Simulation summary

- substrate-free ZrO2 film 6 cation layers thick, cut parallel to the (110) plane of the tetragonal P42/nmc crystal, planes indexed using lattice constants 3.6, 3.6, 5.2 Å, after adsorption of 2 NH3 on each face of the 26 Å² cell: HSE06 on r2SCAN+rVV10 geometries (remark: not checked against measurements; it may have no barrier to the lower form; sensitive to the arrangement of H; only metastable) absolute value of the vacuum-level discontinuity across the film 0.01 eV, change in ionization potential relative to the bare film (from the bulk VBM, averaged over both surfaces) -2.68 eV
- Hf3As2 in Pnma, r2SCAN structure, axes b < c < a: LAK ballistic conductance per unit area across the (111) plane 0.224 ×10¹⁵ S/m²
- cubic zirconium dodecaboride (ZrB12) in #225: rev-vdW-DF2 (remark: not checked against measurements) enthalpy of formation at 298 K (harmonic approximation) -0.235 eV per atom
- amorphous SiO2 film surface with an areal OH density of 4.1/nm², reaction O-H* + HfCp(NMe2)3 → O-Hf(C5H5)(NMe2)2* + HNMe2 (HfCp(NMe2)3 = (cyclopentadienyl)tris(dimethylamido)hafnium) at a full inhibitor layer of butylphosphonic acid (bound by BuPO3H2 + OH* → PC4H10O3* + H2O; 3.4 per nm²), 1.45 nm² supercell: rev-vdW-DF2//r2SCAN+rVV10 (remark: not checked against measurements; from a constrained structure, not a true saddle; one patch of a glass that a learned potential made; the slab has a lower form; the true top may be higher) energy of the transition state with respect to the separated reactants 1.98 eV, activation barrier from the adsorbed state 2.72 eV, ΔETS = ETS(with inhibitor) − ETS(without inhibitor), best site on each surface 3.44 eV
- the gas-phase reaction GeMe3Et → GeMe2Et + Me: CCSD(T)//PBE0-D3(BJ) bond dissociation enthalpy (BDE) at 298 K 339.3 kJ mol⁻¹
- hydroxylated monoclinic HfO2(001), with 7.6 bridging OH per nm², recoil ejection of OH from the surface, kick along the outward normal to the group OH as a whole, which has 2 O-Hf bonds to the surface and whose O lies 0.51 Å below the highest atom, 1.06 nm² cell at 0 K, one trajectory after a recoil of 7.952 eV: r2SCAN molecular dynamics Ek of OH normal to the surface (t = 56.94 fs) 1.64 eV
- splitting of an adsorbed NHNH molecule into 2 NH adspecies on Ru(10-15): rev-vdW-DF2 nitrogen–nitrogen distance in the transition structure (bond being broken) 1.99 Å, modulus of the imaginary harmonic frequency of the transition structure on a rigid slab 444 cm-1, net atomic Bader charges summed over the adsorbate in the transition state -0.90 e, ΔE_ZPE‡ for the forward reaction -0.11 eV
- initially bare Ir(111), after adsorbing 11.8 N per nm², 0.76 nm² cell: r2SCAN+rVV10 (remark: from a provisional projection) mean ICOHP of the intact Ir–Ir back bonds before modification, for surface Ir bonded to 2 N of the added atoms -1.53 eV, bond-averaged ICOHP for intact back bonds from surface Ir with 2 added N to neighboring Ir, after modification -1.15 eV
- amorphous multicomponent oxide with In, Ga and Zn cations in a mole ratio of 3:1:2, O atom (bonded to 1 In and 3 Zn; 3.30 Å from the defect) at an O vacancy holding one H (charge -1; as H on metal; the missing O was bonded to 3 In; nearest metals In at 1.5 Å, In at 2.2 Å, Ga at 2.5 Å, In at 2.7 Å and In at 3.5 Å): LAK on r2SCAN geometries (remark: such values missed their lab check; a learned potential made the glass; it may ionize in a larger cell; metals trap two of the electrons, and in HSE06 such forms are almost never as stable as charge +1; includes a lasting rearrangement of the glass) ¹⁷O quadrupole coupling C_Q (eQV_zz/h) 1.99 MHz
- isolated neutral Pt–Bi atom pair, for the lowest-energy unrestricted determinant found: scalar-relativistic r2SCAN total spin squared ⟨S²⟩ at an interatomic distance of 1 Å 0.75, total spin squared ⟨S²⟩ at an interatomic distance of 1.1 Å 0.76, total spin squared ⟨S²⟩ at an interatomic distance of 1.2 Å 0.76, total spin squared ⟨S²⟩ at an interatomic distance of 1.3 Å 3.76, total spin squared ⟨S²⟩ at an interatomic distance of 1.4 Å 3.76, total spin squared ⟨S²⟩ at an interatomic distance of 1.5 Å 0.76
- reaction Mo(CH3NCH2)(N(CH3)2)3* → Mo(N(CH3)2)3* + CH3NCH2* on Mo(321): optB88-vdW//rev-vdW-DF2 (remark: this method puts whole depositions too far uphill) ΔrE for separately adsorbed species -1.62 eV
- amorphous multicomponent oxide with In, Ga and Zn cations in a mole ratio of 5:1:6, In atom (bonded to 5 O; to 6 O without the defect; 3.44 Å from the defect) at an O vacancy (charge +2; the missing O was bonded to 1 In, 1 Ga and 1 Zn; nearest metals Zn at 2.4 Å, Ga at 2.7 Å, In at 2.8 Å, Zn at 3.2 Å and Zn at 3.3 Å): LAK on r2SCAN geometries (remark: such values missed their lab check, which had only other elements; a learned potential made the glass; the sign means little, as η is near 1) ¹¹⁵In quadrupole coupling C_Q (eQV_zz/h) -201 MHz